Calculated properties

## Si(100)-(2×1), with one OH and one H on each dimer, and every OH on the same side of the row, after replacing 3.4 OH per nm² by F, removal of one surface atom as SiF(g), 1.18 nm² cell
rev-vdW-DF2//r2SCAN+rVV10 results
remark: not checked against measurements; an upper bound
E$_{removal}$ (easiest site found, any ligands from the surface): 5.75 eV